DFT results

Q: What does DFT-r2SCAN give for carbon trapped by the tantalum vacancy in tantalum(III) nitride (space group P-62m) (the lowest of the inequivalent Ta sites, C next to 1 N, host N displaced off the lattice sites)?
A: The ħω_min of the three C normal modes (frozen host) is 47 meV, the C vibrational energy ħω (middle of three modes, frozen host lattice) is 83 meV and the highest of the three localised-mode energies of carbon (frozen host) is 119 meV.

Q: What does DFT-r2SCAN give for carbon trapped by the titanium vacancy in titanium diboride (space group P6/mmm) (C next to 3 B, host B displaced off the lattice sites)?
A: The ħω_min of the three C normal modes (frozen host) is 60 meV, the C vibrational energy ħω (middle of three modes, frozen host lattice) is 83 meV and the highest of the three localised-mode energies of carbon (frozen host) is 89 meV.

Task: estimate the DFT-r2SCAN result for the Cᵢ defect in wolfram (space group Pm-3n) (most stable site, C next to 5 W).
Answer: ħω_min of the three C normal modes (frozen host) 43 meV, C vibrational energy ħω (middle of three modes, frozen host lattice) 68 meV and highest of the three localised-mode energies of carbon (frozen host) 112 meV